Formula & Space group & Theory & Result \\
\hline
EuHgBr2 & R-3m & r2SCAN+rVV10 & density of states effective mass for electrons 2.4 m_e; 300 K effective density of conduction-band states N$_C$ 9.2e+19 cm⁻³; energy separation to the next conduction band of the same spin 0.50 eV; energy distance to the bottom of the conduction band of opposite spin 0.36 eV; effective mass of holes 18 m_e; hole DOS mass m$_{dh}$ 16 m_e \\
CsTlCrO$_4$ & P2$_1$/m & r2SCAN meta-GGA & calculated minimum direct band gap 2.71 eV; calculated band gap with SOC 2.66 eV \\
Ba$_3$Mg$_4$Si$_4$ & Immm & r2SCAN meta-GGA & ε$_2$ at 3 eV excluding the intraband (Drude) term 20; ε$_2$ at 5 eV excluding the intraband (Drude) term 5.8 \\
Mg$_7$InSn$_2$ & I4/mmm & r2SCAN meta-GGA & ⟨q$_{Bader}$⟩(Mg) 1.37 e; ⟨q$_{Bader}$⟩(In) -3.45 e; ⟨q$_{Bader}$⟩(Sn) -3.08 e \\
RbIn$_4$ & I4/mmm & r2SCAN meta-GGA & σ$_{abs}$/V for a small spherical nanoparticle in water at λ = 400–700 nm 18 μm²/μm³; σ$_{abs}$/V for a small spherical nanoparticle in water at λ = 700–1350 nm 5.3 μm²/μm³ \\
SrMg$_3$Pd & P2$_1$/m & r2SCAN meta-GGA & ε$_1$ at 633 nm -15; ε″(633 nm) 8.9 \\
Fe2(SO4)3 & P21/c & r2SCAN+U & number of electrons in occupied 3d states per Fe atom 5.6; normalized first moment of the occupied Fe 3d projected density of states about the VBM -5.89 eV; number of electrons in occupied 3p states per S atom 1.2; normalized first moment of the occupied S 3p projected density of states about the VBM -6.24 eV; number of electrons in occupied 2p states per O atom 4.9; normalized first moment of the occupied O 2p projected density of states about the VBM -2.99 eV \\
Sc$_3$RhC$_4$ & C2/m & r2SCAN meta-GGA & elastic constant C$_{11}$ 371 GPa; elastic constant C$_{12}$ 113 GPa; elastic constant C$_{13}$ 103 GPa; elastic constant C$_{22}$ 373 GPa; elastic constant C$_{23}$ 102 GPa; elastic constant C$_{33}$ 345 GPa \\
Y$_3$RuPt$_2$ & Cmmm & r2SCAN meta-GGA & Y 4d PDOS at E$_F$ (states/eV/Y atom) 0.36; Ru 4d PDOS at E$_F$ (states/eV/Ru atom) 0.71; Pt 5d PDOS at E$_F$ (states/eV/Pt atom) 0.23 \\
ZrPdAgZn & F$\bar{4}$3m & r2SCAN meta-GGA & number of electrons in occupied 4d states per Zr atom 3.2; mean energy of the filled zirconium 4d states measured from the Fermi level -2.36 eV; number of electrons in occupied 4d states per Pd atom 9.3; mean energy of the filled palladium 4d states measured from the Fermi level -3.39 eV; number of electrons in occupied 4d states per Ag atom 9.7; mean energy of the filled silver 4d states measured from the Fermi level -5.56 eV \\
ZrRh2Pt & P4/mmm & r2SCAN meta-GGA & density of electronic states at ε$_F$ 0.62 per eV per atom \\
HfTiSnC & P-6m2 & r2SCAN meta-GGA & ⟨q$_{Bader}$⟩(Hf) 1.60 e; ⟨q$_{Bader}$⟩(Ti) 1.51 e; ⟨q$_{Bader}$⟩(Sn) -0.92 e; ⟨q$_{Bader}$⟩(C) -2.19 e \\
C15H15N3S & P-1 & r2SCAN+rVV10 & nearest-neighbour bond length d(H–N) 1.02 angstrom; nearest-neighbour bond length d(C–H) 1.08 angstrom; nearest-neighbour bond length d(C–N) 1.29 angstrom; closest C–C contact distance 1.39 angstrom; nearest-neighbour bond length d(C–S) 1.68 angstrom \\
EuBe$_2$P$_2$ & P$\bar{3}$m1 & r2SCAN meta-GGA & σ$_{abs}$/V for a small spherical nanoparticle in water at λ = 400–700 nm 6.9 μm²/μm³; σ$_{abs}$/V for a small spherical nanoparticle in water at λ = 700–1350 nm 4.8 μm²/μm³ \\
Mg$_3$Rh$_2$Cu & P4/mmm & r2SCAN meta-GGA & CIE L* 84; color coordinate a* -1; b* value 6; C* (CIELAB color) 6 \\
ScCoGa$_3$ & Pm$\bar{3}$m & r2SCAN meta-GGA & bare intraband plasma frequency ħω_p 2.61 eV; lowest plasmon energy 15.21 eV; solar absorptance α$_s$ (opaque) 45 %; luminous transmittance T$_{lum}$ for a 10 nm thin film 21 %; mean imaginary part of the interband dielectric function from 800 to 2500 nm 35 \\
MgNbRuAl & F$\bar{4}$3m & r2SCAN shifted to the HSE06 gap & long-wavelength index of refraction 4.86; electronic dielectric constant 23.6; 589 nm refractive index 7.00; direct absorption onset at α = 1 μm⁻¹ 1.65 eV; calculated offset of the absorption onset above the band gap 0.83 eV; direct absorption onset at α = 10 μm⁻¹ 1.72 eV \\
Ra$_2$YMoO$_6$ & Immm & r2SCAN+U & ΔE to next VB (same spin) 1.82 eV \\
C9H9NO2 & P-1 & r2SCAN+rVV10 & hole mass 13° off the a-axis 2.7 m_e; effective mass of holes at 15° to the ac-plane normal 8.9 m_e; hole effective mass at 15° from the normal to the ab plane 29 m_e \\
La$_2$Fe$_3$CoSi$_4$ & P$\bar{4}$m2 & r2SCAN meta-GGA & elastic constant C$_{11}$ 194 GPa; elastic constant C$_{12}$ 51.0 GPa; elastic constant C$_{13}$ 67.1 GPa; elastic constant C$_{33}$ 142 GPa; elastic constant C$_{44}$ 75.4 GPa; elastic constant C$_{66}$ 77.2 GPa \\
AuAsOSe & P2$_1$ & r2SCAN shifted to the HSE06 gap & long-wavelength index of refraction 2.47; electronic dielectric constant 6.11; 589 nm refractive index 2.68; Δn (long-wavelength limit) 0.212; birefringence at 589 nm 0.287; direct absorption onset at α = 1 μm⁻¹ 2.71 eV \\
Ba$_3$CuSb$_2$O$_9$ & Cmc2$_1$ & r2SCAN meta-GGA & E_above_hull 0.0 meV atom⁻¹; E$_{coh}$ per atom 4.89 eV/atom; mass density 6.79 g/cm^3; formation energy with SOC -2.172 eV/atom \\
YAuSnTe3 & P21/m & r2SCAN+rVV10 & effective hole mass parallel to b 0.19 m_e; m*$_h$ (∥ [10$\bar{1}$]) 0.37 m_e; hole mass m$_h$ at 14 degrees from [101] 1.0 m_e \\
Ba$_{10}$CuRu$_4$O$_{20}$ & I4/m & r2SCAN+U & ⟨q$_{Bader}$⟩(Ba) 1.55 e; ⟨q$_{Bader}$⟩(Cu) 1.22 e; ⟨q$_{Bader}$⟩(Ru) 1.91 e; ⟨q$_{Bader}$⟩(O) -1.22 e \\